Computed values

Ge-I, Bi substitutional adjacent to a P substitutional (BiGe–PGe), at the measured lattice, charge 0, atom: Ge with 1 P at 2.36 Å and 3 Ge at 2.45 to 2.47 Å, 2.4 Å from the defect; PBEsol ΔSCF on r2SCAN geometries (remark: such values missed their lab check; one k-point can split like atoms by about 0.3 eV); ΔBE(Ge 2p) vs. defect-free bulk 0.11 eV
GeO2 on Ge(001), Ge atom (bonded to 4 Ge at 2.48 to 2.59 Å; 1.3 Å into the Ge from the interface) in a stack; PBEsol ΔSCF on HSE06 geometries (remark: atoms' shifts narrowly missed their lab check; one small model of the interface); Ge 2p BE shift (reference: mean Ge⁰ peak position inside the Ge layer) 0.17 eV; Ge 2p BE shift due to initial-state effects, relative to the average BE inside the Ge 0.15 eV; electronic relaxation contribution to the Ge 2p BE shift from the average over interior atoms of the germanium layer 0.02 eV
Al2O3 layer on the (001) surface of germanium, Ge atom (bonded to 1 N at 1.92 Å and 3 Ge at 2.49 to 2.57 Å; bonded to the added N; 1.8 Å into the Ge from the interface) at a Ge dangling bond (backed by three Ge) with N in place of the Ge (charge -2; 1.2 Å into the Ge from the interface) in a stack; HSE06 ΔSCF (remark: atoms' shifts narrowly missed their lab check; one small model of the interface); ΔEB(Ge 2p) relative to the same atom in the defect-free system -0.45 eV
monoclinic ZrO2 in P21/c, Ge on Zr's site next to Mg on Zr's site, charge -2, atom: Ge with 6 O at 1.83 to 2.18 Å, part of the defect; r2SCAN ΔSCF (remark: such values missed their lab check); Ge 2p core-level binding energy shift relative to substitutional Ge on the Zr site in charge state 0 -0.40 eV; Ge 2p initial-state CLS vs. Ge_Zr (q = 0) -0.42 eV; final-state contribution to the Ge 2p core-level shift relative to Ge on the Zr site in charge state 0 0.02 eV
SiO2 on Si0.75Ge0.25(001) pseudomorphic to Si, Ge atom (bonded to 3 Si at 2.42 to 2.59 Å and 1 Ge at 2.43 Å; 3.6 Å from the defect's centre; 6.5 Å into the Si0.75Ge0.25 from the other interface) at a Si vacancy (charge -1; spin moment 1 μB; 8.9 Å into the Si0.75Ge0.25 from the interface) in a stack; HSE06 ΔSCF (remark: atoms' shifts narrowly missed their lab check; one small model of the interface; the alloy is an ordered stand-in; the mean of any spin-split line); Ge 2p core-level shift relative to the mean binding energy inside defect-free Si0.75Ge0.25 -0.49 eV
C-type Y2O3, substitutional Ge impurity at the Y site adjacent to a substitutional N impurity at the O site (GeY–NO), charge -2, on the Y site with 6 O at 2.28 Å, atom: Ge with 1 N at 1.86 Å and 2 O at 2.23 to 2.40 Å, part of the defect; HSE06 ΔSCF on r2SCAN geometries (remark: such values missed their lab check); Ge 2p core-level binding energy shift relative to substitutional Ge on the Y site in charge state +1 -2.71 eV
Si0.5Ge0.5 grown pseudomorphically on Si(001), Ge atom (bonded to 3 Si at 2.37 to 2.40 Å and 1 Ge at 2.44 Å; 3.9 Å from the defect's centre; 4.9 Å into the Si0.5Ge0.5 from the interface) at a Ge vacancy (charge 0; 2.1 Å into the Si0.5Ge0.5 from the interface) in a stack; r2SCAN ΔSCF on HSE06 geometries (remark: atoms' shifts narrowly missed their lab check; one small model of the interface); ΔEB(Ge 2p) relative to the same atom in the defect-free system -0.11 eV
wurtzite AlN in No. 186, substitutional Ge impurity at the Al site adjacent to the N vacancy (GeAl–VN), charge -2, atom: Ge with 3 N at 2.34 to 2.86 Å and 4 Al at 2.36 to 2.89 Å, part of the defect; r2SCAN ΔSCF (remark: such values missed their lab check); Ge 2p core-level binding energy shift relative to substitutional Ge on the Al site in charge state +1 -4.55 eV; Ge 2p initial-state CLS vs. Ge_Al (q = +1) -3.70 eV; final-state contribution to the Ge 2p core-level shift relative to Ge on the Al site in charge state +1 -0.85 eV
SiO2 on the (001) surface of relaxed Si0.25Ge0.75, Ge atom (bonded to 1 Si at 2.50 Å and 2 Ge at 2.54 to 2.56 Å; 0.0 Å from the defect's centre; 0.1 Å into the Si0.25Ge0.75 from the interface) at a Ge dangling bond (backed by two Ge and one Si) (charge -1; 0.1 Å into the Si0.25Ge0.75 from the interface) in a stack; HSE06 ΔSCF (remark: atoms' shifts narrowly missed their lab check; one small model of the interface; the alloy is an ordered stand-in); Ge 2p core-level shift relative to the mean binding energy inside defect-free Si0.25Ge0.75 -1.19 eV
HfO2 with an interfacial layer of SiO2 on Si0.75Ge0.25(001) strained to match silicon, Ge atom (bonded to 3 Si at 2.40 to 2.48 Å; 2.0 Å from the defect's centre; 7.4 Å into the Si0.75Ge0.25 from the Si0.75Ge0.25/SiO2 interface at the channel's lower face) at a Si vacancy (charge -1; spin moment 1 μB; 7.3 Å into the Si0.75Ge0.25 from the Si0.75Ge0.25/SiO2 interface at the channel's upper face) in a stack; HSE06 ΔSCF (remark: atoms' shifts narrowly missed their lab check; one small model of the interface; the alloy is an ordered stand-in; the mean of any spin-split line); Ge 2p core-level shift relative to the mean binding energy inside defect-free Si0.75Ge0.25 -0.97 eV
sapphire (Al2O3), substitutional Ge impurity at the Al site adjacent to a substitutional Y impurity at the Al site (GeAl–YAl), charge -1, atom: Ge with 6 O at 2.06 to 2.32 Å, part of the defect; HSE06 ΔSCF on r2SCAN geometries (remark: such values missed their lab check); Ge 2p core-level binding energy shift relative to substitutional Ge on the Al site in charge state +1 -2.96 eV